HSE gives ordered In0.25Al0.75P0.625As0.375 (P3m1) a theoretical VBM–CBM gap of 1.6 eV.